[HSE06 hybrid DFT] BaCdOS (11-20) (space group P6_3mc), 8.3 Å film: average nearest-neighbour interatomic distance = 2.271 Å, z_max − z_min of the slab's atomic positions = 6.444 Å, shortest interatomic distance = 2.058 Å
[HSE06 hybrid DFT] O7PbTi3 (space group P2_1/m), substitutional vanadium impurity at the Ti site (site 3 of 3), 1 in 12 (remark: doubtful: differences from other cells or methods may come from unequal k-meshes, smearings or other settings): largest on-site spin moment = 0.790 μ_B
[r2SCAN+rVV10] CuMnPd14 (space group P4/mmm), neutral antisite Cu on the Pd sublattice (site 1 of 5), 32-atom cell: N(E) within ~0.4 eV of E_F = 1.097 states/eV per atom, spin polarization P close to the Fermi level = -11.94 %, total spin magnetic moment of the cell = 15 μ_B, largest on-site spin moment = 4.241 μ_B
[r2SCAN+rVV10] In2Al5P4As3 (space group R3m), neutral As vacancy (site 3 of 3), 42-atom cell (remark: doubtful): total spin magnetic moment of the cell = 1 μ_B
[r2SCAN+rVV10] BNi2 (001) (space group Pnma), 9.3 Å film: N(E) within ~0.2 eV of E_F = 0.562 states/eV per atom
[HISS] CdSe3Zn2 (010) (space group Cc), 18.4 Å film: calculated minimum direct band gap = 2.661 eV
[PET-OMAD-S (machine-learned potential)] PtRh2S4 (space group I4_1/amd), neutral Xe interstitial, 28-atom cell, from the pure elements: formation energy E_f = 6.8 eV
[DFT-LDA] GaNiRh2Sc4 (space group R-3m): N(E) within ~0.4 eV of E_F = 0.618 states/eV per atom
[GFN1-xTB (tight binding)] CSi7 (space group Pm): N(E) within ~0.4 eV of E_F = 0.116 states/eV per atom
[PET-OMat-S (machine-learned potential)] Cr3MoB4 (space group Cm): formation energy per atom = -0.5 eV atom⁻¹
[DFT (PBEsol)] Ga2Y3Zn, (110) slab, about 10 Å thick: a = 4.954 Å, lattice parameter b = 10.70 Å, average nearest-neighbour interatomic distance = 3.004 Å, out-of-plane distance between the outermost atoms = 7.588 Å
[r2SCAN meta-GGA] MoNb14Ta (space group P4/mmm), neutral Nb vacancy (site 4 of 5), 32-atom cell, from the pure elements: formation energy E_f = 2.6 eV
[r2SCAN meta-GGA] Al3CoCu2 (11-20) (space group P3m1), 4.1 Å film: average nearest-neighbour interatomic distance = 2.443 Å, z_max − z_min of the slab's atomic positions = 2.956 Å, shortest interatomic distance = 2.306 Å
[rev-vdW-DF2] MoTa2 (space group I4/mmm), neutral antisite Ta on the Mo sublattice, 27-atom cell, Ta-rich (remark: doubtful: it includes the strain energy of another functional's geometry): formation energy E_f = 0.2 eV
[SevenNet-l3i5 (machine-learned potential)] HfNi2Rh (space group P4/mmm), substitutional Co impurity at the Rh site, 1 in 8: substitution energy = 0.9 eV
[HSE06 hybrid DFT] Au3Pd4Sn (space group I4/mmm) (remark: doubtful: it includes the strain energy of another functional's geometry): formation energy per atom = -0.4 eV atom⁻¹
[vdW-DF] Ga2LaPd2Sc (space group P-3m1): N(E) within ~0.2 eV of E_F = 0.748 states/eV per atom
[DFT (PBEsol)] H8CdCuO4Cl4 (space group P-1), neutral H vacancy (site 3 of 4), 36-atom cell, from the pure elements: formation energy E_f = 2.4 eV
[r2SCAN meta-GGA] La4PSe2S (space group I4/mmm): N(E) within ~0.4 eV of E_F = 0.492 states/eV per atom, Hill shear modulus = 42.02 GPa, isotropic Young's modulus in the Voigt–Reuss–Hill (VRH) scheme = 106.5 GPa, elastic modulus C11 = 185.3 GPa, elastic modulus C12 = 22.84 GPa, elastic modulus C13 = 23.06 GPa
[AM05] Al7AuLa2 (space group P4mm), neutral Au vacancy, 40-atom cell: N(E) within ~0.4 eV of E_F = 0.391 states/eV per atom
[SG4] CSc2 (space group P-3m1), substitutional Lu impurity at the Sc site, 1 in 18: N(E) within ~0.4 eV of E_F = 0.811 states/eV per atom
[DFT (PBEsol)] HfNi2Si2 (100) (space group I4/mmm), 5.6 Å film: work function Φ = 4.7 eV
[r2SCAN meta-GGA] ordered W0.25Mo0.75 (110) (space group Fm-3m), 8.9 Å film: calculated band gap E_g = 0.0 eV
[DFT (PBEsol)] CuHf4Zr (space group P4/mmm), substitutional Sc impurity at the Zr site, 1 in 4: N(E) within ~0.4 eV of E_F = 1.037 states/eV per atom